DFT results

* decomposition of surface-bound CFO to surface-bound CO and fluorine adatom on Ru(0001): optB88-vdW//rev-vdW-DF2 (remark: the same calculation in rev-vdW-DF2 missed its lab check) activation barrier from the adsorbed reactant 0.31 eV
* the reaction AlH(CH3)2I* → AlH(CH3)I* + CH3* on Al-terminated Al3Ta(110): r2SCAN+rVV10//rev-vdW-DF2 (remark: the same calculation in rev-vdW-DF2 missed its lab check) activation barrier from the adsorbed reactant 0.61 eV
* reaction Ta(CH3NCH2)(N(CH3)2)* → Ta(N(CH3)2)* + CH3NCH2* on N-terminated ε-TaN(10-11): RPBE//rev-vdW-DF2 activation barrier from the adsorbed reactant 0.85 eV
* bond-breaking step that turns adsorbed C2H6 into adsorbed C2H5 plus hydrogen adatom on Al/Sc-terminated Al3Sc(111): optB88-vdW//rev-vdW-DF2 (remark: the same calculation in rev-vdW-DF2 missed its lab check) activation barrier from the adsorbed reactant 1.38 eV, energy of the transition state relative to the gas-phase reactant 1.05 eV
* dissociation of adsorbed Mo(NH3)Br into adsorbed Mo(NH3) and Br on Mo/N-terminated β-Mo2N(001): rev-vdW-DF2 (remark: this method missed its lab check) activation barrier from the adsorbed reactant 0.15 eV
* surface reaction Ni(CH2CHCH2)2(a) → Ni(CH2CHCH2)(a) + CH2CHCH2(a) over Ni-terminated Ni2Si(100) (δ phase, axes b < a < c): r2SCAN+rVV10//rev-vdW-DF2 (remark: the same calculation in rev-vdW-DF2 missed its lab check) activation barrier from the adsorbed reactant 0.17 eV, energy of the transition state relative to the gas-phase reactant -3.03 eV
* reaction Mo(PhEt)2* → Mo(cyclo[C(CHCH3)CHCHCHCHCH])(PhEt)* + H* on Mo(110) precovered with 9.1 H per nm², 1.75 nm² cell, PhEt: ethylbenzene: r2SCAN+rVV10//rev-vdW-DF2 (remark: the same calculation in rev-vdW-DF2 missed its lab check on clean surfaces' barriers) activation barrier from the adsorbed reactant 0.25 eV, energy of the transition state less that on the clean surface, both relative to the gas 0.19 eV
* cleavage of CH2* into CH* and H* on Ir(111) with 7.8 CH per nm² preadsorbed, in-plane cell area 1.03 nm²: RPBE//rev-vdW-DF2 activation barrier from the adsorbed reactant 0.33 eV, reverse activation barrier from the separately adsorbed products 0.47 eV
* reaction Al(CH3CH(CH2)CH3)2(CH3CH(CH3)O)* → Al(CH3CH(CH2)CH3)(CH3CH(CH3)O)* + CH3CH(CH2)CH3* on Al-terminated γ-TiAl(110): rev-vdW-DF2 (remark: this method missed its lab check) activation barrier from the adsorbed reactant 0.09 eV, energy of the transition state relative to the gas-phase reactant -1.97 eV
* reaction CH3O* → CH3* + O* on Si-terminated ZrSi2(021) (axes c < a < b): RPBE//rev-vdW-DF2 activation barrier from the adsorbed reactant 1.59 eV
* reaction Al(acac)(CH3)* → Al(acac)* + CH3* on Al-terminated RuAl(100), acac: acetylacetonate: RPBE//rev-vdW-DF2 activation barrier from the adsorbed reactant 1.75 eV
* surface reaction Si(CH3)(CHCH2)_ads → SiCHCH2_ads + CH3_ads over Cu(111): RPBE//rev-vdW-DF2 activation barrier from the adsorbed reactant 1.07 eV
* CCN* dissociation to CN* + C* over the Si-terminated C54-TiSi2(111) slab: RPBE//rev-vdW-DF2 (remark: the surface itself rearranges) activation barrier from the adsorbed reactant 0.96 eV
* ring-opening reaction of cyclo[CH(O)CHCHCHCHCH]* to adsorbed CHCHCHCHCHCHO over Rh(111): RPBE//rev-vdW-DF2 activation barrier from the adsorbed reactant 0.94 eV
* SiCl2(ads) → SiCl(ads) + Cl(ads) on Si-terminated NiSi2(111): optB88-vdW//rev-vdW-DF2 (remark: the same calculation in rev-vdW-DF2 missed its lab check) activation barrier from the adsorbed reactant 0.22 eV, energy of the transition state relative to the gas-phase reactant -1.56 eV
* *SiClN(C(CH3)(NCH3))(CH3) → *Me-amd + *SiCl on CoSi2(111) (Si-term.), Me-amd: N,N'-dimethylacetamidinate: optB88-vdW//rev-vdW-DF2 (remark: the same calculation in rev-vdW-DF2 missed its lab check) activation barrier from the adsorbed reactant 1.18 eV
* decomposition of surface-bound WO2F to surface-bound WO2 and fluorine adatom on W(110): RPBE//rev-vdW-DF2 activation barrier from the adsorbed reactant 1.36 eV
* the reaction SiBrI* → SiBr* + I* on Si-terminated hexagonal MoSi2(10-11): r2SCAN+rVV10//rev-vdW-DF2 (remark: the same calculation in rev-vdW-DF2 missed its lab check; the surface itself rearranges; the saddle has no imaginary mode on a rigid slab; the barrier may be too low, as DFT didn't follow the whole path) activation barrier from the adsorbed reactant 0.28 eV
* Al–N(CH3)2 bond scission in Al(N(CH3)2)2F* yielding Al(N(CH3)2)F* and N(CH3)2* on the Al/Ir-terminated IrAl(110) slab: RPBE//rev-vdW-DF2 activation barrier from the adsorbed reactant 0.83 eV, energy of the transition state relative to the gas-phase reactant -0.59 eV
* the reaction SiI3CH3* → CH3* + SiI3* on Si-terminated Mo3Si(110): r2SCAN+rVV10//rev-vdW-DF2 (remark: the same calculation in rev-vdW-DF2 missed its lab check) activation barrier from the adsorbed reactant 1.85 eV, energy of the transition state relative to the gas-phase reactant -0.24 eV
* reaction W(C6H6)* → W(cyclo[CCHCHCHCHCH])* + H* on Si-terminated tetragonal WSi2(112): r2SCAN+rVV10//rev-vdW-DF2 (remark: the same calculation in rev-vdW-DF2 missed its lab check) activation barrier from the adsorbed reactant 1.87 eV
* bond-breaking step that turns adsorbed COOH into adsorbed CO2 plus hydrogen adatom on Co/Si-terminated CoSi(100): optB88-vdW//rev-vdW-DF2 (remark: the same calculation in rev-vdW-DF2 missed its lab check) activation barrier from the adsorbed reactant 1.23 eV
* the reaction C2H6* → 2 CH3* on Si/Ti-terminated Ti5Si3(0001): rev-vdW-DF2 (remark: this method missed its lab check; the program warned about an electronic state) activation barrier from the adsorbed reactant 1.66 eV, energy of the transition state relative to the gas-phase reactant 1.29 eV
* SiHCH3(ads) → SiCH3(ads) + H(ads) on Si-terminated IrSi(011) (axes b < a < c): optB88-vdW//rev-vdW-DF2 (remark: the same calculation in rev-vdW-DF2 missed its lab check; the saddle has no imaginary mode on a rigid slab) activation barrier from the adsorbed reactant 0.52 eV